Simulation summary

- AlRu2Sc2 (Immm, orthorhombic): r2SCAN V_zz at the Sc nucleus -3.57 ×10²¹ V/m², Sc quadrupolar asymmetry parameter η_Q 0.06, magnitude of C_Q(Sc) 19.0 MHz, highest nuclear quadrupole resonance frequency of scandium 4.07 MHz, V_zz at the Ru nucleus -11.3 ×10²¹ V/m², Ru quadrupolar asymmetry parameter η_Q 0.40
- SnNiTeO6 (P-31c, trigonal): r²SCAN+U V_zz at the Te nucleus 4.23 ×10²¹ V/m², Te quadrupolar asymmetry parameter η_Q 0.00, V_zz at the O nucleus -12.1 ×10²¹ V/m², O quadrupolar asymmetry parameter η_Q 0.69, magnitude of C_Q(O) 7.46 MHz, highest nuclear quadrupole resonance frequency of oxygen 2.08 MHz
- ZrCs4O4 (P21/c, monoclinic): r²SCAN+rVV10 V_zz at the Zr nucleus -4.03 ×10²¹ V/m², Zr quadrupolar asymmetry parameter η_Q 0.92, magnitude of C_Q(Zr) 17.2 MHz, highest nuclear quadrupole resonance frequency of zirconium 4.60 MHz
- In2Pd7Ca3 (R-3m, rhombohedral): r2SCAN V_zz at the In nucleus -15.1 ×10²¹ V/m², In quadrupolar asymmetry parameter η_Q 0.00, magnitude of C_Q(In) 282 MHz, highest nuclear quadrupole resonance frequency of indium 46.9 MHz
- Sc6Ge2SbSe3 (C2/m): r2SCAN V_zz at the Ge nucleus -0.74 ×10²¹ V/m², Ge quadrupolar asymmetry parameter η_Q 0.40, magnitude of C_Q(Ge) 3.50 MHz, highest nuclear quadrupole resonance frequency of germanium 0.575 MHz, V_zz at the Sb nucleus 0.80 ×10²¹ V/m², Sb quadrupolar asymmetry parameter η_Q 0.41
- C19H14ClCuN3O (P-1, triclinic): r²SCAN+rVV10 V_zz at the Cu nucleus -7.81 ×10²¹ V/m², Cu quadrupolar asymmetry parameter η_Q 0.19, magnitude of C_Q(Cu) 41.5 MHz, highest nuclear quadrupole resonance frequency of copper 20.9 MHz, V_zz at the O nucleus -11.3 ×10²¹ V/m², O quadrupolar asymmetry parameter η_Q 0.74
- Cr8WNb3 (P3m1, trigonal): r2SCAN V_zz at the W nucleus -0.38 ×10²¹ V/m², W quadrupolar asymmetry parameter η_Q 0.04
- Ag3IBr2 (Imm2, orthorhombic): r²SCAN+rVV10 V_zz at the I nucleus -3.37 ×10²¹ V/m², I quadrupolar asymmetry parameter η_Q 0.83, magnitude of C_Q(I) 56.0 MHz, highest nuclear quadrupole resonance frequency of iodine 15.2 MHz, V_zz at the Br nucleus -3.83 ×10²¹ V/m², Br quadrupolar asymmetry parameter η_Q 0.48
- Bi5FrS8 (C2/m, monoclinic): r²SCAN+rVV10 V_zz at the Fr nucleus 18.7 ×10²¹ V/m², Fr quadrupolar asymmetry parameter η_Q 0.65
- V6FeSb3O24 (R3, rhombohedral): r²SCAN+U V_zz at the Fe nucleus -0.46 ×10²¹ V/m², Fe quadrupolar asymmetry parameter η_Q 0.00
- YMg3Co8 (R3m): r2SCAN V_zz at the Y nucleus -1.07 ×10²¹ V/m², Y quadrupolar asymmetry parameter η_Q 0.00
- Sr3Ge2Si2 (Immm, orthorhombic): r2SCAN V_zz at the Ge nucleus -10.4 ×10²¹ V/m², Ge quadrupolar asymmetry parameter η_Q 0.37, magnitude of C_Q(Ge) 49.2 MHz, highest nuclear quadrupole resonance frequency of germanium 8.12 MHz, V_zz at the Si nucleus -3.92 ×10²¹ V/m², Si quadrupolar asymmetry parameter η_Q 0.17